DFT results

gas-phase silylation Cu(acac)2 + Si2H6 → Cu(SiH3)(acac) + SiH3OC(CH3)(CHC(CH3)(O)), acac: acetylacetonate by transition-state theory with Eckart tunneling on PBE0-D3(BJ)//ωB97X-D3(BJ) (remark: not checked against measurements) => log10 of the rate constant in cm³ molecule⁻¹ s⁻¹ (100 °C, high-pressure limit) -31.0, log10 of the rate constant in cm³ molecule⁻¹ s⁻¹ (200 °C, high-pressure limit) -27.5, log10 of the rate constant in cm³ molecule⁻¹ s⁻¹ (300 °C, high-pressure limit) -25.2, log10 of the rate constant in cm³ molecule⁻¹ s⁻¹ (400 °C, high-pressure limit) -23.5
gas-phase reaction MoOCl4 + SiH3OH → MoO(OSiH3)Cl3 + HCl, second reactant: a molecular model of a lone silanol, in its smallest model; surface modeled: silica by transition-state theory with Eckart tunneling on PW6B95-D3(BJ)//ωB97X-D3(BJ) (remark: not checked against measurements) => log10 of the rate constant in cm³ molecule⁻¹ s⁻¹ (100 °C, high-pressure limit) -17.1, log10 of the rate constant in cm³ molecule⁻¹ s⁻¹ (200 °C, high-pressure limit) -16.6, log10 of the rate constant in cm³ molecule⁻¹ s⁻¹ (300 °C, high-pressure limit) -16.2, log10 of the rate constant in cm³ molecule⁻¹ s⁻¹ (400 °C, high-pressure limit) -15.9
the gas-phase oxidative addition Mo(CO)5 + SiH2Cl2 → MoH(SiHCl2)(CO)5 by transition-state theory with Eckart tunneling on ωB97M-V//ωB97X-D3(BJ) (ωB97X-V for some structures) (remark: this method missed its lab check on rates; in ωB97M-V at 300 °C it's limited by collisions, so only an upper bound; overstated, as the saddle lies below the reactants; may be far slower at low pressure; another path may be far faster) => log10 of the rate constant in cm³ molecule⁻¹ s⁻¹ (100 °C, high-pressure limit) -9.6, log10 of the rate constant in cm³ molecule⁻¹ s⁻¹ (200 °C, high-pressure limit) -9.5, log10 of the rate constant in cm³ molecule⁻¹ s⁻¹ (300 °C, high-pressure limit) -9.5, log10 of the rate constant in cm³ molecule⁻¹ s⁻¹ (400 °C, high-pressure limit) -9.7
ligand-exchange pathway from Pt(CH₃)₂(CO)₂ + AlCl₃ to Pt(CH₃)Cl(CO)₂ + Al(CH₃)Cl₂ in the gas phase by transition-state theory with Eckart tunneling on r2SCAN-D4//ωB97X-D3(BJ) (remark: not checked against measurements; overstated, as the saddle lies below the reactants) => log10 of the rate constant in cm³ molecule⁻¹ s⁻¹ (100 °C, high-pressure limit) -17.1, log10 of the rate constant in cm³ molecule⁻¹ s⁻¹ (200 °C, high-pressure limit) -16.8, log10 of the rate constant in cm³ molecule⁻¹ s⁻¹ (300 °C, high-pressure limit) -16.5, log10 of the rate constant in cm³ molecule⁻¹ s⁻¹ (400 °C, high-pressure limit) -16.3
gas-phase abstraction Rh(MeCp)(chd) + H → Rh(cyclo[C(CH2)CHCHCHCH])(chd) + H2, chd: 1,3-cyclohexadiene by transition-state theory with Eckart tunneling on ωB97M-V//ωB97X-D3(BJ) (remark: not checked against measurements) => log10 of the rate constant in cm³ molecule⁻¹ s⁻¹ (100 °C, high-pressure limit) -15.1, log10 of the rate constant in cm³ molecule⁻¹ s⁻¹ (200 °C, high-pressure limit) -14.3, log10 of the rate constant in cm³ molecule⁻¹ s⁻¹ (300 °C, high-pressure limit) -13.8, log10 of the rate constant in cm³ molecule⁻¹ s⁻¹ (400 °C, high-pressure limit) -13.4
gas-phase reaction HfCpCl3 + cyclo[OSiH2OSiH2] → Hf(OSiH2OSiH2Cl)CpCl2, second reactant: a molecular model of a siloxane ring of two Si; surface modeled: silica by transition-state theory with Eckart tunneling on ωB97M-V//ωB97X-D3(BJ) (remark: not checked against measurements; overstated, as the saddle lies below the reactants) => log10 of the rate constant in cm³ molecule⁻¹ s⁻¹ (100 °C, high-pressure limit) -10.6, log10 of the rate constant in cm³ molecule⁻¹ s⁻¹ (200 °C, high-pressure limit) -11.6, log10 of the rate constant in cm³ molecule⁻¹ s⁻¹ (300 °C, high-pressure limit) -12.3, log10 of the rate constant in cm³ molecule⁻¹ s⁻¹ (400 °C, high-pressure limit) -12.8
the gas-phase reaction Si(CH3)3(N(CH3)2) + cyclo[OSiH2OSiH2OSiH2] → Si(CH3)3(OSiH2OSiH2OSiH2N(CH3)2), second reactant: a molecular model of a siloxane ring of three Si; surface modeled: silica by transition-state theory with Eckart tunneling on ωB97M-V//ωB97X-D3(BJ) (remark: not checked against measurements) => log10 of the rate constant in cm³ molecule⁻¹ s⁻¹ (100 °C, high-pressure limit) -30.0, log10 of the rate constant in cm³ molecule⁻¹ s⁻¹ (200 °C, high-pressure limit) -27.2, log10 of the rate constant in cm³ molecule⁻¹ s⁻¹ (300 °C, high-pressure limit) -25.3, log10 of the rate constant in cm³ molecule⁻¹ s⁻¹ (400 °C, high-pressure limit) -23.9
the gas-phase reaction CH3C(O)OH + Si(NH2)(OSiH3)3 → NH3 + Si(OSiH3)3(OC(O)(CH3)), second reactant: a molecular model of an amino group on oxide; surface modeled: silicon oxynitride by transition-state theory with Eckart tunneling on r2SCAN-D4//ωB97X-D3(BJ) (remark: not checked against measurements; overstated, as the saddle lies below the reactants) => log10 of the rate constant in cm³ molecule⁻¹ s⁻¹ (100 °C, high-pressure limit) -14.4, log10 of the rate constant in cm³ molecule⁻¹ s⁻¹ (200 °C, high-pressure limit) -15.0, log10 of the rate constant in cm³ molecule⁻¹ s⁻¹ (300 °C, high-pressure limit) -15.3, log10 of the rate constant in cm³ molecule⁻¹ s⁻¹ (400 °C, high-pressure limit) -15.6
gas-phase abstraction Ir(EtCp)(chd) + CH3 → Ir(cyclo[C(CHCH3)CHCHCHCH])(chd) + CH4, chd: 1,3-cyclohexadiene by transition-state theory with Eckart tunneling on PW6B95-D3(BJ)//ωB97X-D3(BJ) (remark: not checked against measurements) => log10 of the rate constant in cm³ molecule⁻¹ s⁻¹ (100 °C, high-pressure limit) -16.6, log10 of the rate constant in cm³ molecule⁻¹ s⁻¹ (200 °C, high-pressure limit) -16.0, log10 of the rate constant in cm³ molecule⁻¹ s⁻¹ (300 °C, high-pressure limit) -15.6, log10 of the rate constant in cm³ molecule⁻¹ s⁻¹ (400 °C, high-pressure limit) -15.2
gas-phase oxidative addition of H₂ to Co(CH₂CHCH₂)(CO)₂ to form CoH₂(CH₂CHCH₂)(CO)₂ by transition-state theory with Eckart tunneling on PW6B95-D3(BJ)//ωB97X-D3(BJ) (remark: the same calculation in ωB97M-V missed its lab check on rates; may be far slower at low pressure) => log10 of the rate constant in cm³ molecule⁻¹ s⁻¹ (100 °C, high-pressure limit) -19.0, log10 of the rate constant in cm³ molecule⁻¹ s⁻¹ (200 °C, high-pressure limit) -17.6, log10 of the rate constant in cm³ molecule⁻¹ s⁻¹ (300 °C, high-pressure limit) -16.6, log10 of the rate constant in cm³ molecule⁻¹ s⁻¹ (400 °C, high-pressure limit) -15.9
gas-phase reaction Hf(CH3)2Cp2 + cyclo[OSiH2OSiH2OSiH2] → Hf(OSiH2OSiH2OSiH2(cyclo[CHCHCHCHCH]))(CH3)2Cp, second reactant: a molecular model of a siloxane ring of three Si; surface modeled: silica by transition-state theory with Eckart tunneling on ωB97M-V//ωB97X-D3(BJ) (remark: not checked against measurements; another of the model's groups binds in the highest saddle, which may lie too low) => log10 of the rate constant in cm³ molecule⁻¹ s⁻¹ (100 °C, high-pressure limit) -39.0, log10 of the rate constant in cm³ molecule⁻¹ s⁻¹ (200 °C, high-pressure limit) -34.1, log10 of the rate constant in cm³ molecule⁻¹ s⁻¹ (300 °C, high-pressure limit) -30.9, log10 of the rate constant in cm³ molecule⁻¹ s⁻¹ (400 °C, high-pressure limit) -28.6
the gas-phase reaction MoO2Br2 + B(OH)(OSiH3)2 → MoO(OB(OSiH3)2)(OH)Br2, second reactant: a molecular model of boron's hydroxyl; surface modeled: silica by transition-state theory with Eckart tunneling on ωB97M-V//ωB97X-D3(BJ) (remark: not checked against measurements; part of the path wasn't followed, so the barrier may be higher) => log10 of the rate constant in cm³ molecule⁻¹ s⁻¹ (100 °C, high-pressure limit) -27.8, log10 of the rate constant in cm³ molecule⁻¹ s⁻¹ (200 °C, high-pressure limit) -25.4, log10 of the rate constant in cm³ molecule⁻¹ s⁻¹ (300 °C, high-pressure limit) -23.8, log10 of the rate constant in cm³ molecule⁻¹ s⁻¹ (400 °C, high-pressure limit) -22.7
the gas-phase oxidative addition CoCp(CO) + CH3OH → CoH(CH3O)Cp(CO) by transition-state theory with Eckart tunneling on PW6B95-D3(BJ)//ωB97X-D3(BJ) (remark: the same calculation in ωB97M-V missed its lab check on rates; needs a change of spin, so may be far slower; may be far slower at low pressure) => log10 of the rate constant in cm³ molecule⁻¹ s⁻¹ (100 °C, singlet path, high-pressure limit) -30.5, log10 of the rate constant in cm³ molecule⁻¹ s⁻¹ (200 °C, singlet path, high-pressure limit) -27.3, log10 of the rate constant in cm³ molecule⁻¹ s⁻¹ (300 °C, singlet path, high-pressure limit) -25.2, log10 of the rate constant in cm³ molecule⁻¹ s⁻¹ (400 °C, singlet path, high-pressure limit) -23.7
ligand-exchange pathway from MoF₆ + SiH(CH₃)₃ to MoHF₅ + SiF(CH₃)₃ in the gas phase by transition-state theory with Eckart tunneling on PW6B95-D3(BJ)//ωB97X-D3(BJ) (remark: not checked against measurements; part of the path wasn't followed, so the barrier may be higher) => log10 of the rate constant in cm³ molecule⁻¹ s⁻¹ (100 °C, high-pressure limit) -21.6, log10 of the rate constant in cm³ molecule⁻¹ s⁻¹ (200 °C, high-pressure limit) -20.1, log10 of the rate constant in cm³ molecule⁻¹ s⁻¹ (300 °C, high-pressure limit) -19.1, log10 of the rate constant in cm³ molecule⁻¹ s⁻¹ (400 °C, high-pressure limit) -18.4
gas-phase oxidative addition of HI to Ni(CO)₃ to form NiHI(CO)₃ by transition-state theory with Eckart tunneling on CCSD(T)//ωB97X-D3(BJ) (remark: the same calculation in ωB97M-V missed its lab check on rates; one step's saddle wasn't found in DFT; may be far slower at low pressure; its basis overbinds saddles with such heavy atoms, so the barrier is probably too low) => log10 of the rate constant in cm³ molecule⁻¹ s⁻¹ (100 °C, high-pressure limit) -13.1, log10 of the rate constant in cm³ molecule⁻¹ s⁻¹ (200 °C, high-pressure limit) -13.1, log10 of the rate constant in cm³ molecule⁻¹ s⁻¹ (300 °C, high-pressure limit) -13.1, log10 of the rate constant in cm³ molecule⁻¹ s⁻¹ (400 °C, high-pressure limit) -13.1
reaction of SiHCl₃ with HN(CH₃)₂ to form SiCl₃N(CH₃)₂ and H₂ in the gas phase by transition-state theory with Eckart tunneling on ωB97M-V//ωB97X-D3(BJ) (remark: this method missed its lab check on rates) => log10 of the rate constant in cm³ molecule⁻¹ s⁻¹ (100 °C, high-pressure limit) -31.3, log10 of the rate constant in cm³ molecule⁻¹ s⁻¹ (200 °C, high-pressure limit) -28.0, log10 of the rate constant in cm³ molecule⁻¹ s⁻¹ (300 °C, high-pressure limit) -25.7, log10 of the rate constant in cm³ molecule⁻¹ s⁻¹ (400 °C, high-pressure limit) -24.0
gas-phase oxidative addition of H₂ to PtCl₂(CO) to form PtH₂Cl₂(CO) by transition-state theory with Eckart tunneling on CCSD(T)//ωB97X-D3(BJ) (remark: the same calculation in ωB97M-V missed its lab check on rates; overstated, as the saddle lies below the reactants; may be far slower at low pressure; its basis overbinds saddles with such heavy atoms, so the barrier is probably too low) => log10 of the rate constant in cm³ molecule⁻¹ s⁻¹ (100 °C, high-pressure limit) -10.2, log10 of the rate constant in cm³ molecule⁻¹ s⁻¹ (200 °C, high-pressure limit) -10.4, log10 of the rate constant in cm³ molecule⁻¹ s⁻¹ (300 °C, high-pressure limit) -10.6, log10 of the rate constant in cm³ molecule⁻¹ s⁻¹ (400 °C, high-pressure limit) -10.7
gas-phase ligand exchange Ni(CH2CHCH2)Cp + Al(CH3)3 → Ni(CH2CHCH2)(CH3) + Al(CH3)2Cp by transition-state theory with Eckart tunneling on PW6B95-D3(BJ)//ωB97X-D3(BJ) (remark: not checked against measurements; in ωB97M-V at 300 °C it's limited by the products' separation, so only an upper bound) => log10 of the rate constant in cm³ molecule⁻¹ s⁻¹ (100 °C, high-pressure limit) -26.5, log10 of the rate constant in cm³ molecule⁻¹ s⁻¹ (200 °C, high-pressure limit) -22.5, log10 of the rate constant in cm³ molecule⁻¹ s⁻¹ (300 °C, high-pressure limit) -20.0, log10 of the rate constant in cm³ molecule⁻¹ s⁻¹ (400 °C, high-pressure limit) -18.6
reaction of MoCl₄ with HI to form MoCl₃I and HCl in the gas phase by transition-state theory with Eckart tunneling on PW6B95-D3(BJ)//ωB97X-D3(BJ) (remark: the same calculation in ωB97M-V missed its lab check on rates) => log10 of the rate constant in cm³ molecule⁻¹ s⁻¹ (100 °C, high-pressure limit) -20.6, log10 of the rate constant in cm³ molecule⁻¹ s⁻¹ (200 °C, high-pressure limit) -18.8, log10 of the rate constant in cm³ molecule⁻¹ s⁻¹ (300 °C, high-pressure limit) -17.7, log10 of the rate constant in cm³ molecule⁻¹ s⁻¹ (400 °C, high-pressure limit) -16.9
ligand-exchange pathway from HfCl₄ + SiH(CH₃)₃ to HfHCl₃ + SiCl(CH₃)₃ in the gas phase by transition-state theory with Eckart tunneling on PBE0-D3(BJ)//ωB97X-D3(BJ) (remark: not checked against measurements) => log10 of the rate constant in cm³ molecule⁻¹ s⁻¹ (100 °C, high-pressure limit) -26.9, log10 of the rate constant in cm³ molecule⁻¹ s⁻¹ (200 °C, high-pressure limit) -24.3, log10 of the rate constant in cm³ molecule⁻¹ s⁻¹ (300 °C, high-pressure limit) -22.6, log10 of the rate constant in cm³ molecule⁻¹ s⁻¹ (400 °C, high-pressure limit) -21.4
reaction Ti(N(CH₃)₂)4(g) + SiH₄(g) → Ti(N(CH₃)₂)3(SiH₃)(g) + HN(CH₃)₂(g) by transition-state theory with Eckart tunneling on PW6B95-D3(BJ)//ωB97X-D3(BJ) (remark: not checked against measurements) => log10 of the rate constant in cm³ molecule⁻¹ s⁻¹ (100 °C, high-pressure limit) -30.1, log10 of the rate constant in cm³ molecule⁻¹ s⁻¹ (200 °C, high-pressure limit) -26.5, log10 of the rate constant in cm³ molecule⁻¹ s⁻¹ (300 °C, high-pressure limit) -24.1, log10 of the rate constant in cm³ molecule⁻¹ s⁻¹ (400 °C, high-pressure limit) -22.4
the gas-phase ligand exchange MoCl4 + SiH2Cl2 → MoHCl3 + SiHCl3 by transition-state theory with Eckart tunneling on PW6B95-D3(BJ)//ωB97X-D3(BJ) (ωB97X-V for some structures) (remark: not checked against measurements) => log10 of the rate constant in cm³ molecule⁻¹ s⁻¹ (100 °C, high-pressure limit) -25.9, log10 of the rate constant in cm³ molecule⁻¹ s⁻¹ (200 °C, high-pressure limit) -23.5, log10 of the rate constant in cm³ molecule⁻¹ s⁻¹ (300 °C, high-pressure limit) -21.9, log10 of the rate constant in cm³ molecule⁻¹ s⁻¹ (400 °C, high-pressure limit) -20.8
the gas-phase reaction HfCpCl3 + Si(OOH)(OSiH3)3 → Hf(OOSi(OSiH3)3)CpCl2 + HCl, second reactant: a molecular model of a hydroperoxide; surface modeled: silica by transition-state theory with Eckart tunneling on ωB97M-V//ωB97X-D3(BJ) (remark: not checked against measurements; another of the model's groups binds in the highest saddle, which may lie too low; overstated, as the saddle lies below the reactants) => log10 of the rate constant in cm³ molecule⁻¹ s⁻¹ (100 °C, high-pressure limit) -15.9, log10 of the rate constant in cm³ molecule⁻¹ s⁻¹ (200 °C, high-pressure limit) -16.4, log10 of the rate constant in cm³ molecule⁻¹ s⁻¹ (300 °C, high-pressure limit) -16.6, log10 of the rate constant in cm³ molecule⁻¹ s⁻¹ (400 °C, high-pressure limit) -16.8
the gas-phase addition Nb((CH3)3CN)(N(CH3)2)3 + HCl → Nb((CH3)3CNH)(N(CH3)2)3Cl by transition-state theory with Eckart tunneling on PBE0-D3(BJ)//ωB97X-D3(BJ) (remark: not checked against measurements; overstated, as the saddle lies below the reactants; may be far slower at low pressure) => log10 of the rate constant in cm³ molecule⁻¹ s⁻¹ (100 °C, high-pressure limit) -9.4, log10 of the rate constant in cm³ molecule⁻¹ s⁻¹ (200 °C, high-pressure limit) -9.4, log10 of the rate constant in cm³ molecule⁻¹ s⁻¹ (300 °C, high-pressure limit) -9.6, log10 of the rate constant in cm³ molecule⁻¹ s⁻¹ (400 °C, high-pressure limit) -9.9